DFT results

PBE+D3(BJ) predicts that a two-dimensional structure of tetragonal LiO₄I [I4₁/a, No. 88] (1 layer) has an electron effective mass m* of 1.06 m₀.
DFT-PBEsol predicts that monoclinic HfTiSi₄ [P2/c, No. 13] (remark: without LO-TO splitting) has a highest-frequency Γ mode without LO–TO splitting of 408 cm⁻¹.
PBE+D3(BJ) predicts that rhombohedral Zn₂PI [R3m, No. 160] has an elastic constant C13 of 9.74 GPa, an elastic constant C33 of 44.13 GPa, an elastic constant C44 of 2.97 GPa and a Poisson's ratio (Voigt–Reuss–Hill average) of 0.340.
HSE06@PBE predicts that the (010) surface of Pb2SnS3 [P21/m] (6.3 Å film) has a computed energy band gap of 0.91 eV.
r²SCAN+rVV10 predicts that a neutral hydrogen interstitial in monoclinic Nb₂Cr₂CN [P2₁/m, No. 11] (24-atom cell, from the pure elements) (remark: doubtful: it includes the strain energy of another functional's geometry) has a formation energy of 0.07 eV.
HSE06@PBE predicts that a (110)-oriented surface of orthorhombic CsKTe₃ [Cmc2₁, No. 36] (6.9 Å film) has an EA of 2.95 eV.
PET-MAD-S 1.6+D3(BJ) (machine-learned potential) predicts that rhombohedral K₅Cl₃Br₂ [R3̄m, No. 166] has a volume per atom of 32.1 A^3/atom.
revPBE gives monoclinic Sn₂SiGe₃N₈ [Pm, No. 6] (remark: doubtful) a reciprocal of the direction-averaged inverse hole effective mass of 5.155 m₀.
DFT-PBEsol gives a (112̄0)-oriented surface of 4H-ZnS (7.6 Å film) a mean nearest-neighbour distance of 2.260 Å, a height difference between the highest and lowest nuclei in the film of 6.023 Å and a smallest interatomic separation of 2.237 Å.
PET-MAD-S 1.6 (machine-learned potential) gives TiTaS2 [Imm2] (remark: without LO-TO splitting) a highest-frequency Γ mode without LO–TO splitting of 372 cm⁻¹.
DFT-PBEsol predicts that gold at the nickel position in tetragonal spinel NiCr₂O₄ (1 in 4) has a unit-cell edge length a of 5.863 Å, a unit-cell parameter c of 8.338 Å, a mean dopant–neighbour distance over the 4 closest atoms of 2.136 Å and a relative variation of the volume per atom of 3.343 %.
DFT-PBE gives monoclinic In₃Al₂P₅ [Cm, No. 8] a unit-cell edge length a of 7.069 Å, a unit-cell parameter b of 4.082 Å and a unit-cell parameter c of 16.86 Å.
DFT (r2SCAN) gives tetragonal HfZrN₂ [P4/mmm, No. 123] a volume per atom of 11.8 A^3/atom.
DFT-PBE gives a neutral In vacancy (next to 1 As and 3 Sb) in In4BAs2Sb3 [Cm] (30-atom cell) an electronic DOS in a window of about ±0.4 eV centered on the Fermi energy of 0.229 states/eV per atom.
WC predicts that hafnium at the tantalum position in hexagonal TaP [P6̄m2, No. 187] (under -1.2% of biaxial strain in the (0001) plane, 1 in 18) (remark: doubtful: it includes the strain energy of another functional's geometry) has a substitutional energy of -0.17 eV.
DFT (LDA) gives a (101̄0)-oriented surface of wurtzite GaAs [P6₃mc, No. 186] (14.0 Å film) (remark: doubtful: it includes the strain energy of another functional's geometry) a surface formation energy of 0.70 J m⁻². As measured, GaAs (zinc-blende, F-43m) has a surface energy of 0.86 J/m² ((110) face).